HgZnC4N4S4 [P1, triclinic], neutral vacant N site (VN), 28-atom cell, chemical potentials of the pure elements / PBEsol (remark: doubtful: it relaxed to a cell whose proportions differ from the given one's by over 8%) / E_f 2.77 eV
Sr3LiPd3 [Cmcm] / PET-MAD-S 1.6 (machine-learned potential) / elastic Debye temperature θD 208.8 K
BaSiF6 [Fm-3m, cubic] / r²SCAN / CBM effective mass 0.63 mₑ
La3ZnN [R-3c], (11-20) surface, 10.6 Å film / HSE06 / computed E_gap 0.00 eV
Pt2Ag5, (100)-oriented slab, thickness ≈ 9 Å, indexed as {310} in the underlying cubic cell / v2-sregTM / WF 4.97 eV
YCo2Si2 [I4/mmm] / PBEsol / D(E) averaged from about 0.2 eV below to about 0.2 eV above EF 0.569 states/eV per atom
Y3AuAl3Si2(10-10) [P-62m, hexagonal], 6.0 Å thick layer / r2SCAN+SOC / surface energy 1.17 J/m²
PtNi6 [R-3, rhombohedral] / PBEsol / net spin moment 0.60 Bohr magnetons per atom